When Br4 Cu1 Li1 Rb1 (P-1, #2) is calculated with DFT-HSE06, the maximum magnitude of the atomic-sphere moment μ(Cu) is 0.58 μB.

We ran DFT-HSE06 on Ce1 I6 V1 (P-31m, #162) and found that its maximum magnitude of the atomic-sphere moment μ(V) is 2.09 μB and its maximum magnitude of the atomic-sphere moment μ(Ce) is 0.94 μB.

We ran DFT-HSE06 on Ba2 Ga1 O6 W1 (R-3m, #166) and found that its maximum magnitude of the atomic-sphere moment μ(W) is 0.45 μB.

When Co5 Mg1 Ni1 O12 (P1, #1) is calculated with DFT-HSE06, the maximum magnitude of the atomic-sphere moment μ(Co) is 1.03 μB.

When C18H14CuN8O8S2 (P-1, #2) is calculated with DFT-HSE06, the maximum magnitude of the atomic-sphere moment μ(Cu) is 0.74 μB.

We ran DFT-HSE06 on Al2 I8 Mn1 (C2/m, #12) and found that its maximum magnitude of the atomic-sphere moment μ(Mn) is 4.62 μB.

When Cr1 O24 P6 Ti2 V3 (P1, #1) is calculated with DFT-HSE06, the maximum magnitude of the atomic-sphere moment μ(Cr) is 2.40 μB, the maximum magnitude of the atomic-sphere moment μ(V) is 1.50 μB and the maximum magnitude of the atomic-sphere moment μ(Ti) is 0.72 μB.

When Ca1 Ni1 O8 Sc4 (R3m, #160) is calculated with DFT-HSE06, the maximum magnitude of the atomic-sphere moment μ(Ni) is 1.71 μB.

We ran DFT-HSE06 on K2Cd(O2)(SeO4)2 (P-1) and found that its maximum magnitude of the atomic-sphere moment μ(O) is 0.56 μB.

When Bi2 F7 O2 (C2/m, #12) is calculated with DFT-HSE06, the maximum magnitude of the atomic-sphere moment μ(O) is 0.52 μB.

We ran DFT-HSE06 on RbFeCl4 (rubidium tetrachloroferrate(III)) (Pnma, #62) and found that its maximum magnitude of the atomic-sphere moment μ(Fe) is 3.93 μB and its maximum magnitude of the atomic-sphere moment μ(Cl) is 0.14 μB.

We ran DFT-HSE06 on Al6 B4 Cu2 O17 (Cm, #8) and found that its maximum magnitude of the atomic-sphere moment μ(Cu) is 0.76 μB and its maximum magnitude of the atomic-sphere moment μ(O) is 0.13 μB.